First-principles data

Task: estimate the HISS + one-dimensional multiphonon theory with HSE06 coupling result for the Ir_i defect in wurtzite gallium nitride (total magnetic moment 1 μB for q = +2 and 0 μB for q = +1) (remark: one charge is never the lowest (negative U); other routes probably dominate; depends on where the coupling is taken; such values missed their lab check badly, and real capture can be far faster).
Answer: σp(T = 300 K) for direct multiphonon capture of a hole at a defect of charge +1 6e-21 cm²

Q: What does DD-r²SCAN + one-dimensional multiphonon theory with HSE06 coupling give for the Sb_N defect in beta-silicon nitride (3-coordinate N site, mean N–Si bond length 1.74 Å, spin-only moments 1 μB (charge +3) and 0 μB (charge +2), charge +2 in a higher-lying local minimum) (remark: it has rearranged away from the named sites; the repulsion is overstated; such values missed their lab check badly, and real capture can be far faster)?
A: The σp(T = 300 K) for direct multiphonon capture of a hole at a defect of charge +2 is 4.9e-22 cm².

Task: estimate the HSE06 + one-dimensional multiphonon theory result for the Co_Si defect in zinc-blende SiGe (ordered alloy, total magnetic moment 2 μB for q = -1 and 3 μB for q = -2) (remark: other routes probably dominate; such values missed their lab check badly, and real capture can be far faster).
Answer: electron-capture cross section of the -1 charge state at 300 K, direct multiphonon process 1.5e-22 cm², electron-capture cross section of the -1 charge state at 450 K, direct multiphonon process 7.3e-21 cm², electron capture coefficient Cn at 300 K by direct multiphonon capture, initial charge state -1 3.1e-15 cm³/s and Eσ for electron capture near 300 K, initial charge state q = -1 0.27 eV

Task: estimate the HSE06 + one-dimensional multiphonon theory result for the Ni_Si defect in 3C-silicon carbide [F-43m] (total magnetic moment 2 μB for q = 0 and 3 μB for q = -1) (remark: from an extrapolated curve; other routes probably dominate; such values missed their lab check badly, and real capture can be far faster).
Answer: σp(T = 300 K) for direct multiphonon capture of a hole at a defect of charge -1 2.3e-16 cm², σp(T = 150 K) for direct multiphonon capture of a hole at a defect of charge -1 3.4e-16 cm², σp(T = 450 K) for direct multiphonon capture of a hole at a defect of charge -1 2.5e-16 cm², Cp (300 K, direct multiphonon capture, defect charge q = -1 before capture) 2e-09 cm³/s and local Arrhenius activation energy of the cross-section for capturing a hole at charge -1, near 300 K 0.00 eV

Task: estimate the HSE06 + one-dimensional multiphonon theory result for C on O's site next to interstitial H in monoclinic HfO2 [P21/c] (on the O site with 3 Hf neighbours at a mean 2.08 Å, net spin 0 μB at charge +1 and 1 μB at charge 0) (remark: it has rearranged away from the named sites; a lower electronic state was found; one charge is never the lowest (negative U); the carrier changes its orbital on the way; one vibration describes it poorly; from an extrapolated curve; other routes probably dominate; near or past the s-wave limit, so it only shows fast capture; such values missed their lab check badly, and real capture can be far faster).
Answer: electron-capture cross section of the +1 charge state at 300 K, direct multiphonon process 4.3e-15 cm², electron-capture cross section of the +1 charge state at 150 K, direct multiphonon process 2e-15 cm², electron-capture cross section of the +1 charge state at 450 K, direct multiphonon process 9.8e-15 cm², electron capture coefficient Cn at 300 K by direct multiphonon capture, initial charge state +1 4e-08 cm³/s and Eσ for electron capture near 300 K, initial charge state q = +1 0.05 eV

Q: What does HSE06 + one-dimensional multiphonon theory give for the Ir_Si defect in alpha-quartz silica (net magnetization 0 μB (q = +1), 1 μB (q = 0), metastable geometry for q = 0) (remark: such values missed their lab check badly, and real capture can be far faster)?
A: The σp(T = 300 K) for direct multiphonon capture of a hole at a defect of charge 0 is 9.9e-19 cm², the σp(T = 150 K) for direct multiphonon capture of a hole at a defect of charge 0 is 6.3e-19 cm², the σp(T = 450 K) for direct multiphonon capture of a hole at a defect of charge 0 is 1.9e-18 cm², the Cp (300 K, direct multiphonon capture, defect charge q = 0 before capture) is 5.6e-12 cm³/s and the local Arrhenius activation energy of the cross-section for capturing a hole at charge 0, near 300 K is 0.03 eV.

Task: estimate the HISS + one-dimensional multiphonon theory with HSE06 coupling result for Cr on Ga's site in InGaZnO4 [P2/m] (with its cations ordered, net spin 1 μB at charge +2 and 2 μB at charge +1) (remark: other routes probably dominate; such values missed their lab check badly, and real capture can be far faster).
Answer: σp(T = 300 K) for direct multiphonon capture of a hole at a defect of charge +1 2.6e-22 cm²

Q: What does DD-r²SCAN + one-dimensional multiphonon theory with HSE06 coupling give for Li on Zr's site in monoclinic ZrO2 [P21/c] (net spin 1 μB at charge -2 and 0 μB at charge -3) (remark: one charge is never the lowest (negative U); the host also self-traps holes; from an extrapolated curve; near or past the s-wave limit, so it only shows fast capture; such values missed their lab check badly, and real capture can be far faster)?
A: The σp(T = 300 K) for direct multiphonon capture of a hole at a defect of charge -3 is 1.5e-12 cm².

Task: estimate the DD-r²SCAN + one-dimensional multiphonon theory with HSE06 coupling result for the Cu_Ge defect in α-germanium (total magnetic moment 1 μB for q = -2 and 0 μB for q = -3) (remark: such values missed their lab check badly, and real capture can be far faster).
Answer: electron-capture cross section of the -2 charge state at 300 K, direct multiphonon process 3.4e-18 cm²